First-principles data

rhombohedral MoB<sub>2</sub> by optB88-vdW//rev-vdW-DF2 (remark: not checked against measurements) → formation enthalpy -0.41 eV/atom; vs expt.: MoB2 (hexagonal, P6/mmm): formation enthalpy = -96.2 kJ/mol, or -0.332 eV/atom (298 K)
Sc impurity at the Sigma 3 (111) symmetric tilt boundary about [1-10] in bcc Mo, one impurity atom per 0.69 nm² by DFT-PBEsol (remark: only its sign in r2SCAN was checked against measurements) → Rice-Wang embrittlement energy per solute atom, signed negative for embrittlers and positive for cohesion enhancers, solute at its lowest-energy site on either fracture surface -1.14 eV
amorphous phase of In-Ga-Zn-O with 4:1:1 cation stoichiometry, In atom (bonded to 4 O; to 5 O without the defect; 2.49 Å from the defect) at an O vacancy (charge +2; the missing O was bonded to 3 In and 1 Ga; nearest metals Ga at 1.6 Å, In at 2.1 Å, In at 2.5 Å, In at 2.8 Å and In at 3.3 Å) by DFT-r2SCAN (remark: not checked against measurements; a learned potential made the glass; without the cell's charged background, about 0.2 eV higher per unit of positive charge; with the core hole its sign may differ) → In 1s XPS binding energy shift (initial-state approximation) referenced to the mean of all In sites in the defect-free film 0.53 eV, In 1s binding energy shift in the initial-state approximation, relative to the same atom without the defect 0.36 eV
low-density non-crystalline InGaZnO<sub>4</sub> (mass density 5.24 g/cm³), Zn atom (bonded to 4 O at 1.95 to 2.18 Å), melt-quench model no. 4, without defects by LAK on r²SCAN geometries (remark: such values missed their lab check; a learned potential made the glass) → C_Q(⁶⁷Zn) 25.6 MHz
OH-terminated amorphous SiO<sub>2</sub> (4.1 OH nm⁻²), reaction C2H5O* + H2O → EtOH + OH* at a full inhibitor layer of ethanol (bound by EtOH + OH* → C2H5O* + H2O; 3.4 per nm²), 1.45 nm² supercell, gas pressure 10 Pa by transition-state theory on HSE06-D3(BJ)//r²SCAN+rVV10 (remark: r2SCAN+rVV10 missed its lab check on layers' densities and losses; one patch of a glass that a learned potential made; the slab has a lower form) → E<sub>a</sub>,des of the gaseous product at 250 °C (Arrhenius) 0.47 eV, base-10 logarithm of the product desorption rate constant in s⁻¹ at 250 °C 11.7
Si–N bond scission by aqueous HF/CH3COOH in the SiN_x model cluster Si(NH<sub>2</sub>)<sub>3</sub>-NH<sub>2</sub>, microsolvated by 3 additional H2O, c(preassociated etchant) = 1 mol/L, associative path by LC-ωPBE-D3(BJ)/SMD//B3LYP-D4 (remark: this method missed its lab check) → Gibbs energy change ΔG for forming the prereaction complex from the separated reactants at 25 °C -19.9 kJ/mol, Gibbs energy of activation Δ‡G for TS1 measured from the isolated reactants (formation of the Si-F bond, 25 °C) -4.4 kJ/mol, ΔG of the first intermediate (adduct) vs. separated reactants at 25 °C -55.3 kJ/mol, G(INT2, adduct) − G(separated reactants) at 25 °C -79.9 kJ/mol, relative Gibbs energy of intermediate 3 (adduct, 25 °C, separated reactants = 0) -45.9 kJ/mol, ΔG(separated reactants → adduct Int4) at 25 °C -65.0 kJ/mol
isolated system of one neutral calcium atom and one neutral hafnium atom, lowest electronic state found, head-on collision, vs. center-of-mass energy by scalar-relativistic Hartree-Fock (remark: not checked against measurements; lacks spin-orbit coupling, which matters here) → minimum internuclear distance at a collision energy of 1 eV 2.542 Å, minimum internuclear distance at a collision energy of 3 eV 2.192 Å, minimum internuclear distance at a collision energy of 10 eV 1.753 Å, minimum internuclear distance at a collision energy of 30 eV 1.425 Å, minimum internuclear distance at a collision energy of 100 eV 1.098 Å
the reaction SiCl(CH3)2* → Si(CH3)2* + Cl* on Ru(0001) by harmonic transition-state theory on optB88-vdW//rev-vdW-DF2 (remark: the same calculation in rev-vdW-DF2 missed its lab check on barriers) → log10 k<sub>fwd</sub> (s⁻¹) at 200 °C 12.5, log10 k<sub>fwd</sub> (s⁻¹) at 300 °C 12.6, log10 k<sub>fwd</sub> (s⁻¹) at 400 °C 12.6, base-10 logarithm of the per-site reverse rate constant in s⁻¹ at 300 °C and unit coverages 8.1
an extra Ca atom in amorphous SiOₓ with x = 1.5, mean over cells' lowest sites by HSE06 on r²SCAN geometries (remark: not checked against measurements; the glass is a bond-switching model; charge or spin leaves the guest in some cells) → (0/+) defect level above the top of the valence band 2.26 eV
amorphous phase of In-Ga-Zn-O with 1:1:2 cation stoichiometry, O atom (bonded to 2 Ga and 1 Zn; to 2 Ga and 2 Zn without the defect; 3.68 Å from the defect) at an O vacancy holding one H (charge +1; as H on metal; the missing O was bonded to 1 In and 2 Zn; nearest metals Zn at 1.8 Å, In at 2.0 Å, Zn at 2.8 Å, Zn at 2.9 Å and Zn at 3.0 Å) by LAK on r²SCAN geometries (remark: such values missed their lab check; a learned potential made the glass) → ¹⁷O C_Q 5.92 MHz
Y-doped antipolar orthorhombic Pbca Hf<sub>0.5</sub>Zr<sub>0.5</sub>O<sub>2</sub> with 18.8% Y on the cation sites and 4.69% charge-compensating O vacancies on the O sites, unstressed, disorder represented by a single Hf<sub>13</sub>Zr<sub>13</sub>Y<sub>6</sub>O<sub>61</sub> quasirandom cell by r²SCAN+rVV10 (remark: the antipolar phase is strongly distorted; a more distorted form of the stress-free antipolar phase is lower) → effective coordination number of O 3.4, mean bond length around O 2.154 Å
CH<sub>3</sub>N(a) → CH<sub>3</sub>(a) + N(a) on NiSi(111)-Ni/Si by harmonic transition-state theory on optB88-vdW//rev-vdW-DF2 (remark: the same calculation in rev-vdW-DF2 missed its lab check on barriers) → log10 k<sub>fwd</sub> (s⁻¹) at 200 °C -8.6, log10 k<sub>fwd</sub> (s⁻¹) at 300 °C -4.8, log10 k<sub>fwd</sub> (s⁻¹) at 400 °C -2.0, base-10 logarithm of the per-site reverse rate constant in s⁻¹ at 300 °C and unit coverages -9.9